Simulation summary

BiAl8Ga3P12 (P1, no. 1); r2SCAN; r2SCAN electronic dielectric constant 9.34
RuIn26N27 (F-43m, no. 216); HSE06; net spin moment 0.0 μ_B/atom